DFT results

We ran r2SCAN+rVV10 on the band of the umbrella of CH3 bonded to C (2 modes per cell) at the reacting site before the step ZnEt* → Zn* + Et* (earlier: ZnEt2 dissociates at its bond to Et) on clean Ir(111) (computational cell 1.0 nm² in area) (remark: such values missed their lab check in r2SCAN+rVV10; noisy force constants) and found that its harmonic vibrational frequency of the band's lowest mode is 1369 cm^-1 and its harmonic wave number of the uppermost mode in the band is 1389 cm^-1.

When interstitial C paired with interstitial O in Rh [Fm-3m, no. 225] (108 atoms in the defect-free supercell) is calculated with RPBE on rescaled r2SCAN geometries (remark: not checked against measurements; may not be converged with the cell's size), the E_bind for the most energetically favourable geometry found (positive if bound) is 0.025 eV.

When an O atom (in C5H7O2; bonded to C, and to 2 La of the surface) of reacted acetylacetone (enol) (split into C5H7O2 (on La) and H (on O)) on hydroxylated (0001) surface of hexagonal La2O3 with 10.0 OH groups per nm² (areal coverage of 0.83 per square nanometer) is calculated with r2SCAN+rVV10 (remark: one of several forms of this termination; the surface is metastable, as it has a lower form; other products may be lower), the bond distance R(O–C) is 1.28 Å, the shortest O–La bond length to the surface is 2.60 Å, the max. O-La bond length (adsorbate-substrate) is 2.65 Å and the height z (z = 0 at the top heavy atom of the adsorbate-free surface) is 0.3 Å.

We ran PBEsol on Mg at the coincidence interface of Cu(111) with N-terminated wurtzite AlN(000-1) (one solute atom per 0.72 nm², matched at 13:9 surface cells, rotated by 13.9°, AlN strained by -2.2% and -2.2%) (remark: the same calculation in r2SCAN missed its lab check; an idealized interface, with no sites tried inside the AlN; the cell's two interfaces act on each other across the thin layer; the fracture surfaces are metastable; the conductor would break within itself first) and found that its Rice-Wang change in work of separation per solute atom, solute on the Cu fracture surface (negative if embrittling) is 0.75 eV.

When an O atom (neighbours Ga at 1.86 Å (which has 4 O), In at 2.02 Å (4 O), In at 2.34 Å (5 O); 1.7 Å from the defect) at an O vacancy (charge +2; the missing O was bonded to 2 In and 1 Ga; nearest metals In at 1.6 Å, Ga at 2.6 Å, In at 2.6 Å, Ga at 3.1 Å and Ga at 3.6 Å) in amorphous oxide of In and Ga in the atomic ratio 1:2 is calculated with LAK with a full core hole on r2SCAN geometries (remark: such values missed their lab check; a learned potential made the glass; includes a lasting rearrangement of the glass), the O K-edge absorption onset shift relative to the same atom without the defect is 0.35 eV and the O K-edge XAS centroid shift vs. the same atom in the defect-free structure is 0.30 eV.

When an ordered monolayer of the carboxylic acid C7H5F9O2 (R-COOH → RCOO* + H*, R = 1H,1H,2H,2H-perfluorohexyl, H* on a surface anion) on clean rutile TiO2(110) slab (3.49 × 10¹⁴ molecules/cm², 2 per cell) is calculated with BEEF-vdW on rev-vdW-DF2 geometries (remark: this kind of calculation missed its lab check; sensitive to the slab's thickness; such changes were mostly too negative; protons moved, so the layer isn't quite the equation's product), the ΔΦ (vacuum level shift, no band bending) is 0.29 eV.

We ran HSE06 on Ga on Sn's site next to Ga on Sn's site in rutile SnO2 [P42/mnm] (charge -1, spin 1/2, about Cs symmetry) and found that its total spin population on the Ga atoms is -0.01 electrons, its total spin population on the O atoms is 1.02 electrons and its total spin population on the Sn atoms is -0.01 electrons.

We ran r2SCAN on C diffusion along the Σ11 (332)[1-10] symmetric tilt grain boundary in fcc Cu (remark: this method missed its lab check) and found that its relative energy of substitutional C, referenced to the most stable C state there is 0.94 eV and its energy penalty for interstitial occupancy by C relative to its most stable state there is 0.00 eV.

When the etch step OH(g) → OH (on the site's own Si and its neighbour Si), with the surface's Si-Si parted (the first reaction of OH• near the Si-Si back bond of (*Si)(*SiH)2Si(OH)) on Si(110) with every top Si atom bearing a single H (periodic surface cell, 1.25 nm² in area) is calculated with HSE06-D3(BJ)//r2SCAN+rVV10 (remark: not checked against measurements), the reaction energy referenced to the separated reactants is -1.94 eV.

We ran r2SCAN on r2SCAN+rVV10 geometries on an N atom (in a molecule with no bond to the surface; bonded to C and W; one of 2 alike) of intact adsorbed W(NtBu)2(NMe2)2 on (101) face of alpha-cristobalite SiO2 carrying 4.9 hydroxyls per square nanometre as single silanols (areal coverage of 0.61 per square nanometer) and found that its ground-state Bader charge of N is -1.24 e, its net Bader charge of the core-ionized nitrogen atom, core-hole charge included is -1.12 e, its increase in the adsorbate's Bader electron population with the core hole (an overestimate of the charge transfer) is 0.07 and its peak-to-peak variation of the initial-state nitrogen 1s shift among like atoms is 0.07 eV.

When AlN in the zinc blende structure with As on 8.33% of anion sites (no applied stress or strain, modeled with an Al48N44As4 cell) is calculated with r2SCAN+rVV10 (remark: not checked against measurements), the lattice constant a is 4.463 Å.

We ran a collision-limit estimate on PBE0-D3(BJ) with Lindemann falloff on the gas-phase reaction Rh2Cl2(PF3)4 → Rh2Cl2(PF3)3 + PF3 (remark: not checked against measurements) and found that its log10(k_max / s⁻¹) at 300 °C in 100 Pa N2, with k_max an upper bound on the rate constant is -0.7.